Calculated properties

With MACE-MPA-0 (machine-learned potential), we obtain for Si11C (space group Pm) (-1% biaxial strain in the (001) plane) a volume of 18.4 Å³/atom.
Calculations on MoWO₆ (space group P2₁, monoclinic) (+0.75% [100] uniaxial strain) with SevenNet-0 (machine-learned potential) yield a volume of 14.5 Å³/atom.